We ran HSE06 on the C(O)–C(O) pair in baddeleyite (zirconium(IV) oxide) (charge +1, spin 1/2, on the O site with 3 Zr at a mean 2.09 Å and the O site with 3 Zr at a mean 2.09 Å, about C1 symmetry, nucleus: Zr with 6 O at 2.06 to 2.22 Å and 1 C at 2.38 Å, 2.38 Å from the atom with the most spin) (remark: hardly checked against measurements for such a metal; the orbital term is left out, and may be large; the isotropic part lacks core polarization) and found that its axial ⁹¹Zr hyperfine coupling b (A∥ = a + 2b) is -2.61 MHz.